{"formula": "Cd2Al2SiGeO8F2", "sg": "C2", "xc": "PBEsol", "formation energy [eV/atom]": -2.4}
{"formula": "HfTaW2Ge2", "sg": "P4mm", "case": "same cell size and shape as HfTaV2Ge2", "xc": "r2SCAN", "density of states within about 0.2 eV of the Fermi level [states/eV per atom]": 0.471, "elastic constant C11 [GPa]": 309.3, "elastic constant C12 [GPa]": 381.0, "elastic constant C13 [GPa]": 153.2, "elastic constant C33 [GPa]": 462.4, "elastic constant C44 [GPa]": 88.72}
{"formula": "CdHfF6", "sg": "P4/mmm", "case": "-1.5% biaxial strain in the (001) plane", "xc": "r2SCAN", "remark": "doubtful: differences from other cells or methods may come from unequal k-meshes, smearings or other settings", "reflectance at 589 nm [%]": 2.585, "refractive index at 589 nm": 1.383, "extinction coefficient at 589 nm": 0.002}
{"formula": "Mg2Co3Ga", "sg": "R-3m", "xc": "TPSS", "density of states within about 0.2 eV of the Fermi level [states/eV per atom]": 0.580, "spin polarisation near the Fermi level [%]": -37.66, "largest spin moment on one atom [μB]": 1.383}